| Formula | Symmetry | System | Functional | Remark | Result |
|---|---|---|---|---|---|
| Dy2O3 | Ia-3 | Co on Dy's site, on the 8a site with 6 O neighbours at a mean 2.28 Å | HSE06 hybrid DFT | less sure for a partly filled d or f shell; the host's gap may be too narrow; this method missed its lab check | transition level above valence band (+1/0) 0.84 eV; transition level below conduction band (+1/0) 4.63 eV; transition level above valence band (0/-1) 2.18 eV; transition level below conduction band (0/-1) 3.29 eV |
| AlP(100) | F-43m, no. 216 | 19.2 Å slab, relaxed in the 1×1 cell, cut between atomic planes 1.37 Å apart, with Al outermost on one side and P on the other | r2SCAN meta-GGA | may depend on the slab's thickness | work function (on the side cut with Al outermost) 4.42 eV; work function (on the side cut with P outermost) 6.24 eV |
| gas-phase dissociative electron attachment e⁻ + IrCp(vtms)(CO) → IrCp(CO)⁻ + SiMe3(vinyl) | - | vtms: vinyltrimethylsilane | ωB97M-V//ωB97X-D3(BJ) | not checked against measurements | thermochemical threshold energy at 0 K 1.17 eV |
| gaseous TaCl4(Me-amd) | - | name: tetrachloro(N,N'-dimethylacetamidinato)tantalum | ωB97X-D3(BJ) | - | zero-point energy 3.749 eV |
| gaseous Zr(NCO)4 | - | name: tetrakis(isocyanato)zirconium | G0W0@ωB97X-D3(BJ)//ωB97X-D3(BJ) | not checked against measurements | binding energy of occupied level 7 (counted from the highest, with levels of like energy grouped) 18.0 eV; binding energy of occupied level 8 (counted from the highest, with levels of like energy grouped) 28.8 eV; binding energy of occupied level 9 (counted from the highest, with levels of like energy grouped) 34.3 eV; binding energy of occupied level 10 (counted from the highest, with levels of like energy grouped) 38.8 eV |
| zinc-blende GaAs | F-43m | B on Ga's site next to O on As's site, charge +1, Cs symmetry, atom: the defect's B, with 1 O and 2 As as neighbours | r2SCAN meta-GGA | the structure may be metastable in r2SCAN | single-atom (Einstein) wavenumber (stiffest axis, with all other atoms held) 1029 cm-1; single-atom (Einstein) wavenumber (middle axis, with all other atoms held) 494 cm-1; single-atom (Einstein) wavenumber (softest axis, with all other atoms held) 363 cm-1 |
| an As vacancy with added NH near the interface of Al2O3 on As-terminated In0.5Ga0.5As(001) | - | 1.1 Å into the In0.5Ga0.5As from interface 1, the upper As-terminated (001) face of In0.5Ga0.5As against Al2O3 | HSE06 hybrid DFT | one site in one model; not checked against measurements | passivation reaction energy (negative if exothermic) exchanging atoms with N2 molecules and H2 molecules (Fermi level at mid-gap of In0.5Ga0.5As) -1.41 eV; passivation reaction energy (negative if exothermic) from NH3, releasing H2 (Fermi level at mid-gap of In0.5Ga0.5As) -0.30 eV |
| oxygen interstitial close to the amorphous HfO2/amorphous Al2O3 interface | - | 4.9 Å into the amorphous Al2O3 from interface 1, bonded to 2 Al + 1 O at charge 0, bonded to 3 Al at charge -2 | HSE06 hybrid DFT | one site in one model; the defect moves or rebonds away from this site; its depth differs with its charge; this method missed its lab check | isotropic O-17 hyperfine coupling of the atom with the most spin (charge state -1) -58.2 MHz |
| ferroelectric Pca2_1 Hf0.5Zr0.5O2(001) film sandwiched between O-terminated IrO2(100) electrodes under short-circuit conditions | - | 8 cation planes thick, ordered alloy, rutile IrO2 strained to fit the film, abrupt single-domain model, polarization counted from cubic fluorite, with 1 O removed for each outermost cation at its top interface, polarized toward the top interface | LDA on r2SCAN+rVV10 geometries | the same calculation in HSE06 missed its lab check; some inner layers became tetragonal or distorted; an electrode reconstructed | electron barrier (interface that the polarization points away from) 3.06 eV; electron barrier (interface that the polarization points toward) 1.31 eV; hole barrier (interface that the polarization points away from) 0.93 eV; hole barrier (interface that the polarization points toward) 2.67 eV |
| COOH* on Rh(111) at an acac precoverage of 1.9 nm⁻² | - | 1.57 nm² cell, acac: acetylacetonate | r2SCAN+rVV10//rev-vdW-DF2 | the same calculation in rev-vdW-DF2 missed its lab check on clean surfaces; the slab's lower magnetic state isn't used | formation energy (against H2O(g), CH4(g) and H2(g)) 0.85 eV |
| In-Zn-O in the amorphous phase (In:Zn at. ratio 1:5) | - | O atom (neighbours Zn at 1.90 Å (which has 3 O), Zn at 1.94 Å (4 O), Zn at 1.98 Å (4 O), Zn at 2.03 Å (4 O); 3.02 Å from the defect) at an O vacancy (charge 0; the missing O was bonded to 1 In and 3 Zn; nearest metals In at 2.1 Å, Zn at 2.2 Å, Zn at 2.5 Å, Zn at 2.7 Å and Zn at 3.1 Å), 1 eV broadening, energy scale calibrated to ZnO's measured peak | r2SCAN with half a core hole | such values missed their lab check; a learned potential made the glass; it may ionize in a larger cell | onset of the O K-edge absorption (where the cross-section reaches 0.25 Mb) 531.64 eV; centroid of the O K-edge absorption (over 528 to 548 eV) 538.92 eV; peak energy of the O K-edge absorption (the only peak) 537.7 eV |
| reaction of H3O⁺(aq) with the SiGe model cluster Ge(SiH3)3-OH that hydrolyzes the Ge–O bond | - | 3 further explicit waters, etchant at 1 mol/L, associative path | ωB97M-V/SMD//B3LYP-D4 | this method missed its lab check; a structure keeps a stray imaginary mode | Gibbs energy of the intermediate relative to the separated reactants (adduct, 25 °C) 16.0 kJ/mol |
| GaN | - | beryllium-zinc pair (Be_Ga–Zn_Ga), charge -1, spin 1/2, about C1 symmetry, nucleus: Ga with 4 N at 1.94 to 1.97 Å, 3.45 Å from the atom with the most spin | r2SCAN on HSE06 geometries | the isotropic part lacks core polarization; in a test radical the isotropic part was over 25% off the all-electron value | isotropic ⁶⁹Ga hyperfine coupling a -20.4 MHz; axial ⁶⁹Ga hyperfine coupling b (A∥ = a + 2b) 0.57 MHz |
| HfO2 | Pca21, no. 29 | zirconium-vacancy pair (Zr_Hf–V_O), charge +1, spin 1/2, on the O site with 3 Hf at a mean 2.10 Å, about C1 symmetry, nucleus: O with 4 Hf at 2.09 to 2.34 Å, 4.46 Å from the atom with the most spin | PBEsol on HSE06 geometries | the electron may be partly the host's own; the sign means little, as η is near 1 | quadrupole coupling eQVzz/h of ¹⁷O 0.92 MHz |
| Si(100)-(2×1) slab fully Cl-capped at the dimers, one Cl per dimer atom | - | etch step (*Si)2(*SiCl)SiCl + Cl(g) → (*Si)2SiCl2 + *SiCl• (Cl• breaking the Si-Si dimer bond; biaxially strained by -2%), 1.14 nm² cell | HSE06-D3(BJ)//r2SCAN+rVV10 with a ωB97M-V cluster correction | not checked against measurements; without the halogen atom's spin-orbit coupling | adsorption energy before reaction (negative if bound) -0.14 eV; reaction energy (from the separated reactants to the product) -1.34 eV |
| F-doped Σ17(530)[001] symmetric tilt grain boundary in bcc Mo | - | interstitial, 3.46 solute atoms per nm² | LAK + Landauer transport | the same calculation in r2SCAN missed its lab check on pure metals' clean boundaries; the solute changed the boundary's structure; may not be converged | specific resistance added to the clean boundary's 0.090 fΩ m²; specific resistance 1.03 fΩ m²; mean electron reflection probability 54.3 %; Landauer conductance per area 0.5289 ×10¹⁵ S/m² |
| COOH adsorbed on Ru(0001) precovered with 5.9 O per nm² | - | 1.02 nm² cell | RPBE//rev-vdW-DF2 | the same calculation in rev-vdW-DF2 missed its lab check on clean surfaces | formation energy (against H2O(g), CH4(g) and H2(g)) 2.24 eV; change in adsorption energy from the clean surface (positive if weaker) 0.37 eV |
| Ti | P63/mmc | free-standing 0.61 nm diameter [2-1-10] nanowire, 5 atoms per repeat | PBEsol on rescaled r2SCAN geometries | not checked against measurements; partly reconstructed from the ideal cut | excess energy over the bulk crystal (0 K) 1.545 eV/atom; excess energy per nominal surface area (0 K) 2.24 J/m² |
| amorphous In-Ga-Zn oxide (In:Ga:Zn = 2:3:1) | - | O atom (bonded to 3 In and 1 Ga; to 2 In and 1 Ga without the defect; 2.76 Å from the defect) at interstitial H (charge -1; as a hydroxyl; nearest metals Ga at 2.5 Å, In at 2.7 Å, In at 2.8 Å, In at 3.0 Å and Ga at 3.0 Å) | r2SCAN meta-GGA | such values missed their lab check; a learned potential made the glass; it may ionize in a larger cell; metals trap two of the electrons, and in HSE06 such forms are almost never as stable as charge +1 | quadrupole coupling C_Q of ¹⁷O -2.98 MHz; field-gradient asymmetry η 0.81 |
| hydrolysis of the Si–N bond in the silicon nitride cluster model SiF3-NHSiH3 by water in aqueous solution | - | 1 further explicit water, in pure water, associative path | ωB97M-V/C-PCM//B3LYP-D4 | this method missed its lab check; no saddle was found, so a constrained structure stands in for it | Gibbs energy of the third transition state relative to the separated reactants (Si-N breaks, 25 °C) -10.4 kJ/mol |
| α-cristobalite SiO2(101) with 4.9 single silanols per nm² | - | band of the antisymmetric Hf-Cl stretch of Cl bonded to Hf (one mode per cell) at the reacting site before the step O-HfCl3* + MeOH → O-HfCl2(OMe)* + HCl (earlier: HfCl4 binds at O-H and loses Cl as HCl), 1.6 nm² cell | r2SCAN+rVV10 | not checked against measurements; less sure, as it couples to atoms that were held | infrared intensity (per cell, field normal to the surface) 5.5 km/mol |
| one bromine atom introduced into the amorphous Ta36Si14N50 structure | - | mean over cells, no tunneling | RPBE + harmonic transition-state theory on rescaled r2SCAN geometries and vibrations | not checked against measurements; a most stable site has a host atom moved to another place, and a lower one may have been missed; one hop may have a higher saddle; an unconverged hop may be higher; mostly host atoms move at a saddle, so the prefactor is poor; leaves out a cell with no converged saddle; for H in metallic glasses such barriers are mostly above the measured ones; a learned potential made the glass; may be off by several orders of magnitude | log10 of the diffusivity in m²/s (25 °C) -78.7; log10 of the diffusivity in m²/s (100 °C) -64.4; log10 of the diffusivity in m²/s (400 °C) -39.0 |
| MoSi2 thermal ALD using Mo(CO)6 as the first precursor and Si2H6 as the second, on the Mo/Si-terminated tetragonal MoSi2(110) substrate | - | doses: 10 Pa for 2 s then 100 Pa for 10 s, with 5 s purges | a mean-field microkinetic model on r2SCAN+rVV10//rev-vdW-DF2 (worse than guessing on published processes) | this model missed its lab check; growth from the precursor alone may be false; the model has no sink for the precursor's carbon, so any that stays limits growth; unlimited, CVD-like growth from an endless supply of gas, with solid C favoured | net Mo growth per cycle (300 °C) 2.3 atoms/nm²; net Si growth per cycle (300 °C) 4.7 atoms/nm² |
| the third transition state in the aqueous cleavage of the Ge-O bond of Ge(OH)3-OGe(OH)3 (a cluster model of GeO2) by HF2⁻ | - | 4 further explicit waters, etchant at 1 mol/L, associative path; at this point: Ge-O breaks | B3LYP-D4/C-PCM | - | Ge-O distance (bond to the leaving group) 2.564 Å; magnitude of the imaginary frequency 53 cm-1 |